DFT results

DFT-PBEsol run on HfZrCoSi2 (space group I-4m2) finished: bulk modulus K = 149 GPa
PET-OMat-S (machine-learned potential) run on BaSr3Mg4Ag4 (space group Amm2) finished: bulk modulus K = 27 GPa